Simulation summary

r2SCAN with a full core hole predicts that an O atom (neighbours Ga at 1.89 Å (which has 4 O), Zn at 2.00 Å (4 O), Zn at 2.12 Å (4 O), Zn at 2.13 Å (4 O); 2.41 Å from the defect) at an O vacancy (charge 0; the missing O was bonded to 1 In and 3 Zn; nearest metals In at 1.5 Å, Zn at 2.0 Å, Zn at 2.1 Å, Zn at 2.2 Å and Ga at 3.9 Å) in InGaZnO$_4$ (amorphous) (remark: such values missed their lab check; a learned potential made the glass) has a chemical shift of the O K absorption edge onset vs. the same atom with the defect absent of -0.09 eV and an O K-edge NEXAFS centroid shift referenced to the same atom without the defect of -0.15 eV.